Task: estimate the r²SCAN result for Y2ScZrO5N (space group P1, triclinic).
Answer: volumetric mass density 5.12 g/cc, energy above the lowest-energy combination of other phases 85 meV/atom and cohesive energy E_c 7.13 eV atom⁻¹

Task: estimate the r²SCAN result for Fe3Ru4Ga (space group Im-3m).
Answer: volumetric mass density 10.19 g/cc, energy above the lowest-energy combination of other phases 34 meV/atom, cohesive energy E_c 5.33 eV atom⁻¹ and density of states at the Fermi level 0.63 per eV per atom

Task: estimate the PBEsol result for VWSi2 (space group Pmn21, orthorhombic).
Answer: volumetric mass density 9.05 g/cc and density of states at the Fermi level 0.29 per eV per atom

Q: What does r2SCAN+rVV10 give for Co2GeTe5 (space group P21/c)?
A: The volumetric mass density is 7.73 g/cc, the energy above the lowest-energy combination of other phases is 195 meV/atom, the cohesive energy E_c is 3.29 eV atom⁻¹ and the density of states at the Fermi level is 0.48 per eV per atom.

Task: estimate the r²SCAN result for Nb2MoO6 (space group P21/c, monoclinic).
Answer: volumetric mass density 6.04 g/cc and cohesive energy E_c 6.50 eV atom⁻¹

Task: estimate the r2SCAN+rVV10 result for Cu2MoTe5 (space group P1).
Answer: volumetric mass density 6.82 g/cc, energy above the lowest-energy combination of other phases 57 meV/atom, cohesive energy E_c 3.44 eV atom⁻¹ and density of states at the Fermi level 0.20 per eV per atom

Q: What does r2SCAN+rVV10 give for Y4FeAs4O (space group I4mm, tetragonal)?
A: The volumetric mass density is 5.69 g/cc, the energy above the lowest-energy combination of other phases is 47 meV/atom, the cohesive energy E_c is 5.59 eV atom⁻¹ and the density of states at the Fermi level is 0.25 per eV per atom.

Task: estimate the r2SCAN+rVV10 result for InGaSb4 (space group Cm).
Answer: volumetric mass density 5.98 g/cc and energy above the lowest-energy combination of other phases 24 meV/atom

Q: What does r2SCAN+U give for CeCuCl6 (space group P2/c, monoclinic)?
A: The volumetric mass density is 3.40 g/cc.

Task: estimate the r²SCAN result for YMg3N3 (space group R3m, rhombohedral).
Answer: volumetric mass density 3.67 g/cc, energy above the lowest-energy combination of other phases 75 meV/atom and cohesive energy E_c 4.52 eV atom⁻¹

Q: What does r2SCAN+rVV10 give for LaCu3O2(CO3) (space group P-1, triclinic)?
A: The volumetric mass density is 5.64 g/cc, the energy above the lowest-energy combination of other phases is 59 meV/atom and the cohesive energy E_c is 5.52 eV atom⁻¹.

Task: estimate the r2SCAN+rVV10 result for TiSn2As4 (space group C2/m).
Answer: volumetric mass density 6.31 g/cc, energy above the lowest-energy combination of other phases 53 meV/atom, cohesive energy E_c 3.76 eV atom⁻¹ and density of states at the Fermi level 0.41 per eV per atom

Task: estimate the r²SCAN result for Cd2Sc2O5 (space group C2/m, monoclinic).
Answer: volumetric mass density 5.62 g/cc, energy above the lowest-energy combination of other phases 41 meV/atom and cohesive energy E_c 5.37 eV atom⁻¹

Q: What does r²SCAN give for aluminium orthovanadate (space group C2221, orthorhombic) (without spin polarization)?
A: The volumetric mass density is 1.97 g/cc and the cohesive energy E_c is 6.09 eV atom⁻¹.

Task: estimate the r2SCAN+rVV10 result for CuGe2Sb3 (space group Imm2, orthorhombic) (without spin polarization).
Answer: volumetric mass density 5.81 g/cc, cohesive energy E_c 3.34 eV atom⁻¹ and density of states at the Fermi level 0.112 per eV per atom

Task: estimate the r2SCAN+rVV10 result for La3ZrS5 (space group Amm2) (no spin).
Answer: volumetric mass density 5.21 g/cc, cohesive energy E_c 6.12 eV atom⁻¹ and density of states at the Fermi level 0.334 per eV per atom